Computed values

crystal; symmetry; case; theory; remark; result; measured
Ba2In2P2O; I4/mmm, no. 139; -; PBEsol; -; density of electronic states g(E) within roughly 0.2 eV on either side of the Fermi level 0.487 states/eV per atom; -
ZnAl2O4 spinel; Fd-3m; -; MGGAC; -; m_e* 0.38 m_0; -
Hg4Se3Te; R3m, no. 160; -; CHGNet 0.3.0 (machine-learned potential); -; atomic volume 32.2 Å3/atom; -
ZnSe; I-43m, no. 217; -; HSE06; -; "computed minimum vertical band gap 2.777 eV; median energy of optical transitions 6.441 eV"; ZnSe (zincblende, F-43m): band gap = 2.7 eV (298 K)
RhCo3Ni2; Amm2; -2.4% biaxial strain in the (001) plane; PBEsol; -; "first-shell Ni bond distance (max.) 2.644 Å; lattice strain Δd/d_0 of the (001) planes 2.176 %"; -
Zr6GaSi; P-6m2, no. 187; -; PBEsol; -; computed E_gap 0.00 eV; -
BaTa4S6; P4/mmm, no. 123; -; vdW-DF3-opt2; -; atomic volume 19.6 Å3/atom; -
MgInSnBi; P4mm; -; HSE06; doubtful: it includes the strain energy of another functional's geometry; formation enthalpy -0.02 eV per atom; -